Ag2 Cs2 Se4 Th1 [C2/m], at 300 K by r²SCAN+rVV10 -> cubic forces at classical thermal displacements percent of harmonic 24, four phonon percent of heat carrying phonons scattering 18, tunnelling percent of conductivity 9
Bi1 O3 Y3 [C2/m] by r²SCAN+SOC (remark: The undoped crystal's own electrons and holes change the coefficient by 10 μV/K or more up to 10¹⁹ per cm³ at 600 K and up to 10¹⁹ at 900 K, and the second set's often at heavier doping and lower temperature too. Those values hang on the gap, and on giving electrons and holes the same relaxation time. r2SCAN usually makes a gap too narrow. HSE06 gives these bands a gap of 0.70 eV) -> undoped conductivity over relaxation time (300 K) 0.0014 ×10¹⁸ per Ω m s, undoped conductivity over relaxation time (600 K) 0.30 ×10¹⁸ per Ω m s, undoped conductivity over relaxation time (900 K) 2.1 ×10¹⁸ per Ω m s
Fe1 P1 S1 [P21/c], n-type carriers by r²SCAN+SOC (remark: The undoped crystal's own electrons and holes change the coefficient by 10 μV/K or more up to 10¹⁸ per cm³ at 600 K and up to 10²⁰ at 900 K, and the second set's often at heavier doping and lower temperature too. Those values hang on the gap, and on giving electrons and holes the same relaxation time. r2SCAN usually makes a gap too narrow) -> highest power factor over relaxation time (300 K) 6.3 ×10¹⁰ W/(m K² s), highest power factor over relaxation time (600 K) 18 ×10¹⁰ W/(m K² s), highest power factor over relaxation time (900 K) 31 ×10¹⁰ W/(m K² s)
ε1-Cu3Ge [Pmmn], germanium 3d core state, reference: germanium, in space group 227 by DFT-r2SCAN -> binding energy from the Fermi level 29.13 eV, binding energy shift -0.23 eV, initial state part of the shift 0.23 eV, screening part of the shift -0.46 eV
hexagonal antiperovskite Ba3SbN by r²SCAN+rVV10 -> mean on site force constant (Ba) 66 N/m, mean on site force constant (Sb) 42 N/m, mean on site force constant (N) 83 N/m
half-Heusler ErNiSb [F-43m], holes by DFT-HSE06 -> Seebeck coefficient at 900 K (doping 1e+18 per cm³) 71 μV/K, Seebeck coefficient at 900 K (doping 1e+19 per cm³) 174 μV/K, Seebeck coefficient at 900 K (doping 1e+20 per cm³) 196 μV/K, Seebeck coefficient at 900 K (doping 1e+21 per cm³) 69 μV/K
Nb4 Ru1 Ta4 [I4/mmm] by PBEsol+SOC -> electron phonon coupling lambda 0.61, three lowest branches share of lambda 19 %, superconducting temperature 2.9 K, superconducting temperature anisotropic 3.0 K, superconducting temperature by McMillan's formula 3.2 K, superconducting temperature by Allen and Dynes formula 3.3 K
Bi2 Cl1 O4 Tm1 [P4/mmm], at 600 K by DFT-r2SCAN -> median free path (heat carriers) 10 nm, median speed (heat carriers) 2.3 km/s, median lifetime (heat carriers) 4.9 ps